First-principles data

| Formula | Symmetry | System | Functional | Result |
|---|---|---|---|---|
| orthorhombic Mg2AsN3 | Cmc21 | - | LAK | median energy of the optical transitions 9.087 eV |
| rhombohedral Hf3Si3N8 | R3 | (0001)-plane biaxial strain: +1.5% | HSE06@PBE | computed band gap 4.01 eV |